## AlSb [Pa$\bar{3}$]
PBEsol results
energy relative to the P1 structure: -111.3 meV/atom

## α-quartz SiO2 [P3221]
BKS (force field) results
energy relative to the P1 structure: -220.4 meV/atom